Calculated properties

## In2Cu2S3Te [C2]
r²SCAN results
orientationally averaged effective hole mass (harmonic average): 0.269 m₀

## intermetallic Mg4Pd3In [P4/mmm], +2.4% uniaxial strain along [001]
HSE results
calculated band gap: 0.00 eV

## intermetallic PdNi6Sn4 [P3m1]
PBEsol+DMFT results
long-time d-shell moment in the paramagnet (maximum over sites): 0.143 μB
largest instantaneous d-shell magnetic moment: 0.993 μB
quasiparticle mass renormalisation: 1.417

## Hf5Ti3Cr6 [Pm]
r²SCAN results
average DOS within approximately ±0.4 eV of the Fermi level: 1.123 states/eV per atom

## ZrSn2S6 [R-3]
r2SCAN+rVV10+SOC results
remark: doubtful: it includes the strain energy of another functional's geometry
E_form: -0.95 eV per atom

## hafnium niobium carbide (Hf5NbC3) [P31m]
r²SCAN results
E_form: -0.73 eV per atom

## beta-beryllium monoxide, +2% biaxial strain in the (100) plane
GGA-PBEsol results
absorption edge at α = 10 μm⁻¹: 7.559 eV
reflectance R at λ = 589 nm: 7.570 %
n at 589 nm: 1.759
589 nm extinction coefficient: 0.000
n at 193 nm: 1.976
193 nm extinction coefficient: 0.000
expt.: unstrained BeO (bromellite (wurtzite type), P63mc): refractive index 1.719 (at 589 nm)

## intermetallic AuSnBi [P-43m]
HSE results
calculated band gap: 0.00 eV

## scandium chromium germanide (ScCr2Ge2) [I4/mmm], -1.5% biaxial strain in the (001) plane
GGA-PBEsol results
magnetic moment: 0.00 Bohr magnetons per atom

## TiHfSi2O8 [I-4m2]
LAK results
E_form: -3.32 eV per atom

## titanium iron cobalt germanide (TiFeCoGe) [F-43m]
r2SCAN+rVV10 results
magnetic moment: 0.25 Bohr magnetons per atom

## GST-124 [I-4m2]
WC results
calculated band gap: 0.00 eV

## PICl6 [P-421m], at 8 GPa
r2SCAN+D4 results
atomic volume: 22.6 Å³/atom

## fluorite-type In2Au, +1.5% uniaxial strain along [111], other dimensions held
HSE results
average DOS within approximately ±0.2 eV of the Fermi level: 0.308 states/eV per atom
average Fermi velocity: 13.76 10⁵ m/s

## Ba3BiO [Pm-3m], +2% biaxial strain in the (111) plane
vdW-DF3-opt1 results
average DOS within approximately ±0.2 eV of the Fermi level: 0.542 states/eV per atom
ΔE vs. the undeformed cell: 5.554 meV atom⁻¹
mean in-plane normal stress in the tension-positive convention: 1.446 GPa

## intermetallic Co8NiIr [P3m1]
PBEsol+DMFT results
long-time d-shell moment in the paramagnet (maximum over sites): 0.822 μB
largest instantaneous d-shell magnetic moment: 1.623 μB
quasiparticle mass renormalisation: 2.091

## intermetallic Sc4AuCu2Ga [R-3m]
HSE results
average DOS within approximately ±0.2 eV of the Fermi level: 0.533 states/eV per atom
G_Hill: 47.75 GPa
E_VRH: 122.6 GPa
elastic tensor component C11: 169.9 GPa
elastic tensor component C12: 63.32 GPa
elastic tensor component C13: 49.58 GPa

## A15 PtV3, -2% uniaxial strain along [111]
MACE-MPA-0 (machine-learned potential) results
ΔE vs. the undeformed cell: 3.806 meV atom⁻¹
uniaxial stress (tension positive): -4.373 GPa

## C10H6Tl2F4N4 [C2/m]
HSE06+D3 results
calculated band gap: 2.98 eV

## Cd2SeTe [P-4m2], +2% uniaxial strain along [100]
r²SCAN results
c-axis lattice parameter: 6.233 Å
density: 5.569 g/cm3
nearest-neighbor distance averaged over all atoms: 2.723 Å
shortest bond length from Te to its first coordination sphere: 2.816 Å
longest Te–X distance (X = first-shell neighbor): 2.823 Å
average strain perpendicular to the loading direction: -0.713 %

## vanadium iron aluminum carbide (V3FeAl2C2) [P3m1], +1% biaxial strain in the (0001) plane
SOGGA results
average DOS within approximately ±0.2 eV of the Fermi level: 0.493 states/eV per atom
spin polarisation in the vicinity of the Fermi level: -23.66 %
largest atomic spin magnetic moment: 1.567 μB

## intermetallic CrPdAu6 [C2/m]
r²SCAN results
mean distance between the chromium site and the 12 closest atoms: 2.880 Å

## BaSrPb2Se4 [P2/m]
HSE results
me*: 0.24 m₀

## ScSH [P-6m2]
r²SCAN results
atomic volume: 12.5 Å³/atom